First-principles data

formula  symmetry  method  result
Sr₂Rh₂Ge  #15  DFT-r2SCAN  average imaginary part of the interband relative permittivity (800–2500 nm) 24
La3Al2Si2  C2/m  DFT-r2SCAN  absorption cross section per unit volume of a small sphere in water from 400 to 700 nm 14 μm²/μm³; absorption cross section per unit volume of a small sphere in water from 700 to 1350 nm 5.5 μm²/μm³